Simulation summary

## ZrVSi (P4/nmm, #129)
PBE results
magnetization M: 0.00 Bohr magnetons per atom

## K2PH2 (Imm2)
PBEsol results
magnetization M: 0.00 Bohr magnetons per atom

## Mn4FeH (I4/m)
r2SCAN results
magnetization M: 0.00 Bohr magnetons per atom

## Cu2(PO4)Cl (P21/c, #14)
r2SCAN results
remark: the magnetic order is undecided
magnetization M: 0.00 Bohr magnetons per atom

## AcSI (Pnma, #62)
r2SCAN results
magnetization M: 0.00 Bohr magnetons per atom

## Hf3Cu2AuIn3 (I-4m2)
r2SCAN results
magnetization M: 0.00 Bohr magnetons per atom

## Cd(OH)2 (Imm2, #44)
r2SCAN+D4 results
magnetization M: 0.00 Bohr magnetons per atom

## Zr6Pb2Se (P-62m, #189)
r2SCAN results
magnetization M: 0.00 Bohr magnetons per atom

## AsSeS (P3121)
r2SCAN results
magnetization M: 0.00 Bohr magnetons per atom

## GdLuOsPt (F-43m)
r2SCAN results
magnetization M: 1.74 Bohr magnetons per atom

## Ti6InPb (R-3m, #166)
r2SCAN results
magnetization M: 0.55 Bohr magnetons per atom

## Nb2Mn3Ga (P63/mmc, #194)
PBE results
magnetization M: 0.00 Bohr magnetons per atom